G-phase Ti6Ni16Ge7: theory against experiment

Lattice constant a: lab: 11.421 Å (Mg6Cu16Si7 type); 11.47 Å (Mg6Cu16Si7 type) | calculated: PBE 11.38 Å; PBEsol 11.26 Å